Compound & Space group & Case & Functional & Remark & Result & measured \\
\hline
CuGaMg$_{2}$Se$_{4}$ & I$\bar{4}$2m, no. 121 & - & r²SCAN & - & volume per atom 24.0 Å³/atom & - \\
Ag$_{2}$CdS$_{4}$Si & Pmn2$_{1}$, no. 31 & - & r2SCAN+rVV10 & - & E$_{f}$ -0.56 eV/atom & - \\
N$_{3}$YZr$_{2}$ & P4/nmm, no. 129 & - & r²SCAN & - & bulk modulus K 223 GPa & - \\
Ag$_{8}$Al$_{7}$O$_{16}$Zn & R$\bar{3}$m, no. 166 & - & r²SCAN & - & crystal density 6.40 g/cm^3; decomposition energy ΔE$_{d}$ (compound minus competing phases) 20 meV/atom; cohesive energy of the solid 4.97 eV/atom; DOS at the Fermi level 0.13 per eV per atom & - \\
YAlO3 & Pnma & - & r²SCAN & - & E$_{f}$ -3.63 eV/atom & formation enthalpy = -1813.4 kJ/mol (perovskite, 298 K) \\
GeO$_{6}$Ti$_{2}$ & Ibam, no. 72 & - & r²SCAN & - & calculated band gap 4.43 eV & - \\
LuTi2N2 & Immm & (001) surface & r²SCAN & - & vacuum work function 2.43 eV & - \\
6H-perovskite Ba$_{3}$LaO$_{9}$Ru$_{2}$ & - & - & r²SCAN & - & magnetic moment per atom 0.00 Bohr magnetons per atom & - \\
ordered W$_{0.5}$Mo$_{0.5}$O$_{3}$ & P$\bar{1}$, no. 2 & - & r2SCAN+U+rVV10 & - & calculated band gap 2.35 eV & - \\
Li2ZnSe2 & Pmm2 & (102) surface & r2SCAN+rVV10 & may be polar & surface energy 0.59 J/m² & - \\
Sc8In23MoS47Cl & P1 & - & r²SCAN & - & E$_{f}$ -1.08 eV/atom & - \\
Ga$_{3}$Ni & P$\bar{3}$m1, no. 164 & - & r²SCAN & - & E$_{f}$ -0.22 eV/atom & - \\
Na2ZnO2 & P21/c & - & r²SCAN & - & crystal density 3.68 g/cm^3; decomposition energy ΔE$_{d}$ (compound minus competing phases) -4 meV/atom; cohesive energy of the solid 3.40 eV/atom & - \\
F$_{2}$O$_{4}$Ti$_{2}$Zn & C2, no. 5 & - & r²SCAN & - & E$_{f}$ -3.07 eV/atom & - \\
PtTe$_{16}$Zn$_{15}$ & I$\bar{4}$2m, no. 121 & - & r2SCAN+rVV10 & - & volume per atom 27.9 Å³/atom & - \\
BaY2Hf4Se12 & C2/m & - & G0W0 with spin-orbit coupling & - & calculated band gap 2.15 eV & - \\
SrLaAlTiO6 & P4mm & - & HSE & - & calculated minimum direct band gap 3.64 eV; calculated band-gap energy (incl. SOC) 3.35 eV; crystal density 5.82 g/cm^3; decomposition energy ΔE$_{d}$ (compound minus competing phases) 14 meV/atom & - \\
CoRh3 & P63/mmc & interstitial H & r²SCAN & - & binding energy of an extra hydrogen atom to the host lattice -0.18 eV; lattice volume expansion due to a single hydrogen interstitial 2.1 Å3; change in total magnetization of the cell upon insertion of one H atom -0.06 μB; total moment difference M$_{tot}$(host) − M$_{tot}$(host + one H atom) 0.06 μB & - \\
Nb2O5 & Pbam & (110) surface & r2SCAN+rVV10 & about 0.8 eV more on a face of like energy & depth of the valence band maximum below the vacuum level in semilocal DFT 6.68 eV; semilocal electron affinity χ = E$_{vac}$ − E$_{C}$ 4.61 eV & Nb2O5 (phase not stated): ionisation energy = 7.79 eV, electron affinity = 4.25 eV \\
LiScTe$_{2}$ & R$\bar{3}$m, no. 166 & (0001)-oriented surface & r²SCAN & - & ionisation energy 3.87 eV & - \\
defect chalcopyrite Ga$_{2}$HgS$_{4}$ & - & (101)-oriented surface & r2SCAN+rVV10 & - & surface energy 0.59 J/m² & - \\
CuMgS$_{3}$Sc & R3m, no. 160 & - & r²SCAN & - & E$_{f}$ -1.50 eV/atom & - \\
calcium ferrite-type Al$_{2}$CaO$_{4}$ & Pnma, no. 62 & - & PBE0 & - & magnetic moment per atom 0.00 Bohr magnetons per atom & - \\
CaPt & Pnma & - & r²SCAN & - & G 29 GPa; elastic modulus (E) 76 GPa & - \\
InLu$_{3}$Ru$_{2}$ & Cmcm, no. 63 & (132)-oriented surface & r2SCAN+rVV10 & - & vacuum work function 3.83 eV & - \\
Cs$_{4}$PtSn$_{9}$ & I4mm, no. 107 & - & r2SCAN+rVV10, for its lowest face & - & γ$_{s}$ 0.14 J/m²; ionization potential of the surface 3.57 eV & - \\
BrMnS$_{2}$Sb & C2/m, no. 12 & - & r2SCAN+rVV10 & - & E$_{f}$ -0.78 eV/atom & - \\
Sc4RuCl6 & Pbam & - & r2SCAN+rVV10 & - & crystal density 2.98 g/cm^3; decomposition energy ΔE$_{d}$ (compound minus competing phases) 41 meV/atom; cohesive energy of the solid 4.82 eV/atom & - \\
Ge$_{8}$RuSi$_{3}$Y$_{12}$ & Amm2, no. 38 & - & r²SCAN & - & magnetic moment per atom 0.00 Bohr magnetons per atom & - \\
MnO$_{16}$Rb$_{8}$W$_{3}$ & Pm, no. 6 & - & r2SCAN+U & - & E$_{f}$ -2.14 eV/atom & - \\
K$_{2}$O$_{4}$Zr & P$\bar{1}$, no. 2 & - & r²SCAN & - & volume per atom 16.8 Å³/atom & - \\
CaNNi & P4$_{2}$/mmc, no. 131 & - & r²SCAN & - & E$_{f}$ -0.76 eV/atom & - \\